DFT results

zinc-blende InP, Mg–P complex (Mg<sub>In</sub>–P<sub>In</sub>), q = +1
functional: r2SCAN
net Bader charge of one phosphorus atom located 4.1 Å from the centre of the defect: -0.55 e
net Bader charge of one phosphorus atom located 4.3 Å from the centre of the defect: -1.05 e
net Bader charge of one indium atom located 4.6 Å from the centre of the defect: 0.82 e
⟨q<sub>Bader</sub>⟩ over 3 In atoms at 5.5 Å from the defect centre: 0.82 e